First-principles data

Within DFT (LDA), InGa<sub>2</sub>AsSb<sub>2</sub> [P3m1] (-3.6% biaxial strain parallel to (0001)) is found to have a density of states within about 0.2 eV of the Fermi level of 0.120 states/eV per atom, an energy relative to the unstrained cell of 26.92 meV/atom and a mean in-plane stress, positive in tension of -4.336 GPa.

Within AM05, ScZrV2P2 [I4mm] (remark: doubtful: it includes the strain energy of another functional's geometry) is found to have a formation energy of -1.18 eV per atom.

Within DFT-HSE06, BeMg<sub>4</sub>S<sub>5</sub> [I-4m2] is found to have a theoretical band gap of 4.52 eV.

Zr<sub>2</sub>Pt<sub>2</sub>GaSb [I-42d] (pressurized to 1 GPa) was studied in DFT-HSE06, where its lattice constant a equals 6.259 Å, its lattice constant c equals 12.50 Å, its density equals 10.36 g/cm³, its mean distance to the nearest neighbour equals 2.674 Å, its shortest distance from Ga to its first shell of neighbours equals 2.695 Å and its longest distance from Ga to its first shell of neighbours equals 2.695 Å.

TiCoAl2 [P4/mmm] was studied in DFT-r2SCAN, where its density of states within about 0.2 eV of the Fermi level equals 0.624 states/eV per atom, its mean Fermi velocity equals 3.867 10⁵ m/s, its spin polarisation near the Fermi level equals -17.04 % and its largest spin moment on one atom equals 1.659 μB.

K<sub>2</sub>LiScI<sub>2</sub>Br<sub>4</sub> [I4/m] was studied in DFT-PBEsol, where its volume equals 30.8 Å³ per atom.

Within DFT (LDA), LaH2I [R-3m] is found to have an electron effective mass of 1.78 electron masses.

Within GW (G₀W₀@HSE06), cadmium diphosphate (Cd<sub>2</sub>P<sub>2</sub>O<sub>7</sub>) [C2/m] (in the Co<sub>2</sub>P<sub>2</sub>O<sub>7</sub> lattice) is found to have a theoretical band gap of 6.51 eV.

Pt<sub>2</sub>AgAu [P2/m] (+1% biaxial strain parallel to (001)) was studied in DFT-HSE06 (remark: without LO-TO splitting), where its highest zone-center phonon equals 190 cm⁻¹.

Ac<sub>4</sub>SeS<sub>3</sub>Cl<sub>4</sub> [P-43m] was studied in DFT-PBEsol, where its transverse speed of sound in a polycrystal equals 1.947 km/s and its elastic Debye temperature equals 212.6 K.

Within DFT-r2SCAN, Zr<sub>3</sub>Bi [P6<sub>3</sub>/mmc] is found to have a density of 8.720 g/cm³, a mean distance to the nearest neighbour of 3.132 Å, a lattice constant a of 6.345 Å, a lattice constant c of 5.273 Å and a mean distance from the Bi site to its 12 nearest neighbours of 3.200 Å.

Within DFT-r2SCAN, GaBN2 [P-4m2] is found to have a highest zone-centre vibration of the computed cell of 944.4 cm⁻¹.